[rev-vdW-DF2 (on a learned potential's structures, which DFT didn't relax again where its forces were small, with any size correction from that potential's own relaxations)] KBa₃F₆ [R3̄m], ion: K, by: vacancy, directions: 1: Em(V_K) = 0.62 eV